| compound | space group | method | calculated band gap [eV] |
|---|---|---|---|
| Sc₅O₂ | C2/c, monoclinic | LDA | 0.0 |